DFT results

With DFT-r2SCAN, we obtain for stannite Cu2ZnSiS4 (I-42m) (-0.8% biaxial strain in the (110) plane) an a of 5.219 Å, a c of 10.40 Å, a ρ_calc of 4.089 g/cc, an average nearest-neighbor distance of 2.201 Å, a shortest center-to-vertex distance in the Zn coordination polyhedron of 2.340 Å and a maximum first-shell bond length around zinc of 2.355 Å. In experiments on unstrained Cu2ZnSiS4 (wurtz-stannite, Pmn21), the density is 3.968 g/cm³ (300 K, X-ray).